First-principles data

[HSE] Fe₅Al₂ [#166] (remark: doubtful): volume = 13 Å³/atom
[r2SCAN+rVV10] ZrIr₂SSe₅ [#8]: volume = 21 Å³/atom